Calculated properties

1. BAs (space group No. 216), (110) APB, offset in-plane from the ideal structure, fixed normal stress giving 3% compression along the normal, incl. work against it, fault separation d = 30 Å: HSE06 on r2SCAN geometries (remark: not checked against measurements) calculated BGN 0.307 eV, ΔE_v relative to the perfect crystal 0.023 eV, conduction-band-edge shift with respect to the defect-free crystal, ΔE_CBM -0.284 eV, calculated band gap of the perfect crystal 1.530 eV
2. GaP (space group No. 186), (112̄0) prismatic stacking fault, R = 1/2[11̄01], 31 Å between successive fault planes: r²SCAN (remark: not checked against measurements) calculated BGN 0.068 eV, ΔE_v relative to the perfect crystal 0.046 eV, conduction-band-edge shift with respect to the defect-free crystal, ΔE_CBM -0.022 eV